Crystal & Symmetry & Case & Method & Remark & Result \\
\hline
MgCdZnSe$_3$ & Cm & neutral v$_\text{Mg}$, simulation box of 36 atoms & r2SCAN meta-GGA & - & calculated largest energy gap near the Fermi level 1.738 eV; calculated occupied-unoccupied gap 0.000 eV \\
CoPtNi$_3$Al$_3$ & P4mm & - & DFT (PBEsol) & - & electronic DOS in a window of about ±0.4 eV centered on the Fermi energy 0.712 states/eV per atom \\
Zr$_2$Ti$_6$Si$_7$Ge & Cm & neutral v$_\text{Si}$ (site 3 of 5), simulation box of 32 atoms & DFT (PBEsol) & - & electronic DOS in a window of about ±0.4 eV centered on the Fermi energy 0.531 states/eV per atom \\
HfV$_2$MoO$_6$ & R3 & Ta$_\text{V}$ (site 1 of 2), 1 out of 8 & DFT (PBEsol) & doubtful: it relaxed to a cell whose proportions differ from the given one's by over 8% & total spin moment per cell 7.849 Bohr magnetons; maximum atom-resolved spin moment 1.829 Bohr magnetons \\